Simulation summary

(101) face of alpha-cristobalite SiO<sub>2</sub> carrying 4.9 hydroxyls per square nanometre as single silanols, Co atom (in a molecule with no bond to the surface; bonded to 5 C and Co; one of 2 alike) of intact adsorbed dicobalt hexacarbonyl tert-butylacetylene, surface coverage 0.61 nm⁻²
functional: r2SCAN+rVV10
distance from Co to its nearest bonded C neighbour: 1.74 Å
longest Co–C bond length: 1.97 Å
r(Co-Co): 2.45 Å
height z (z = 0 at the top heavy atom of the adsorbate-free surface): 2.6 Å